Simulation summary

compound	symmetry	system	method	result
CaGaZn	P63/mmc	-	r2SCAN	ρ × λ parallel to the c axis 8.359 10⁻¹⁶ Ω m²
Ge3IrSr	I4mm	-	r2SCAN	ρ × λ parallel to the c axis 14.24 10⁻¹⁶ Ω m²
AlBaGeZn2	I4mm	lattice parameters set to BaZn2GeSi values	PBEsol	ρ × λ parallel to the c axis 15.61 10⁻¹⁶ Ω m²
Hf2Au3Li	P4mm	-	r2SCAN	ρ × λ parallel to the c axis 43.81 10⁻¹⁶ Ω m²
BaZn5	P6/mmm	-	PBEsol	ρ × λ parallel to the c axis 35.09 10⁻¹⁶ Ω m²
Co2Ge2Sr	I4/mmm	-	r2SCAN	ρ × λ parallel to the c axis 17.85 10⁻¹⁶ Ω m²
NbNi2Ta	P4/mmm	-	PBEsol	ρ × λ parallel to the c axis 6.135 10⁻¹⁶ Ω m²
SrAg3Si2	P6/mmm	-	r2SCAN	ρ × λ parallel to the c axis 12.19 10⁻¹⁶ Ω m²
NbSiSb	P4/nmm	-	r2SCAN	ρ × λ parallel to the c axis 53.77 10⁻¹⁶ Ω m²
Ag2Al3	I4/mmm	-	r2SCAN	ρ × λ parallel to the c axis 33.30 10⁻¹⁶ Ω m²
BaCaZn	P4/nmm	-	r2SCAN	ρ × λ parallel to the c axis 27.47 10⁻¹⁶ Ω m²
Ge3NbTi2	P-6m2	-	r2SCAN	ρ × λ parallel to the c axis 25.53 10⁻¹⁶ Ω m²
Al2CaSiSn	P3m1	-	r2SCAN	ρ × λ parallel to the c axis 133.2 10⁻¹⁶ Ω m²
AuGaZn2	P4/mmm	-	r2SCAN	ρ × λ parallel to the c axis 11.73 10⁻¹⁶ Ω m²
BaY	P63/mmc	-	r2SCAN	ρ × λ parallel to the c axis 20.70 10⁻¹⁶ Ω m²
Al2CaPt3	P6/mmm	-	r2SCAN	ρ × λ parallel to the c axis 7.187 10⁻¹⁶ Ω m²
CN2Nb2V	I4/mmm	lattice parameters set to TiNb2CN2 values	r2SCAN	ρ × λ parallel to the c axis 84.16 10⁻¹⁶ Ω m²
Hf2N (dihafnium nitride)	R-3m	-	r2SCAN	ρ × λ parallel to the c axis 7.892 10⁻¹⁶ Ω m²; structural energy difference relative to the P-3m1 form 104.6 meV/atom
AlRu2SiY	I4mm	-	r2SCAN	ρ × λ parallel to the c axis 103.5 10⁻¹⁶ Ω m²
AgAuGe2La	I-4m2	-	r2SCAN	ρ × λ parallel to the c axis 18.27 10⁻¹⁶ Ω m²
TaNb2W3	P4/mmm	-	r2SCAN	ρ × λ parallel to the c axis 7.784 10⁻¹⁶ Ω m²
HfNYZr2	P4/mmm	lattice parameters set to ScHfZr2N values	r2SCAN	ρ × λ parallel to the c axis 12.88 10⁻¹⁶ Ω m²
GaGe2NiSr	I4mm	lattice parameters set to SrNiSnGe2 values	PBEsol	ρ × λ parallel to the c axis 16.69 10⁻¹⁶ Ω m²
BaGe2PdRh	I-4m2	lattice parameters set to BaCoRhGe2 values	r2SCAN	ρ × λ parallel to the c axis 19.13 10⁻¹⁶ Ω m²